rhombohedral Zn2AgB (R3m, No. 160) by r2SCAN+SOC (remark: doubtful: it includes the strain energy of another functional's geometry) -> ΔEf 0.51 eV/atom
cubic Sc6Al2O (Fm-3m, No. 225) by vdW-DF-cx (remark: doubtful: it includes the strain energy of another functional's geometry) -> ΔEf -0.97 eV/atom
cubic Be4IrIn (F-43m, No. 216) by DFT (r2SCAN) -> ΔEf -0.28 eV/atom
triclinic ordered LiTa0.5Nb0.5O3 (P1, No. 1) by DFT (PBEsol) -> ΔEf -2.65 eV/atom